Calculated properties

With DFT (r2SCAN), we obtain for Cu substituting for Ni at the Σ3 (112)[1-10] symmetric tilt grain boundary in CsCl-type NiAl (substituting for Ni 2.4 Å from the boundary plane, one solute atom per 0.80 nm²) (remark: not checked against measurements) a ΔE_seg from a substitutional site in bulk NiAl (negative = attractive) of 0.05 eV.